Calculated properties

hydroxylated hexagonal La2O3(0001), with 10.0 OH per nm², surface O atom (bonded to 3 La, and to Al of the adsorbate; 0.3 Å below the adsorbate-free surface's top heavy atom) beside the adsorbed product of the step O-H* + AlMe3 → O-AlMe2* + CH4, coverage 0.83 per nm²
functional: r2SCAN+rVV10
remark: one of several forms of this termination; the surface is metastable, as it has a lower form; the product may have lower forms
d_min(O–La): 2.43 Å
largest bonded O–La distance: 2.96 Å
surface–adsorbate O–Al bond length: 1.76 Å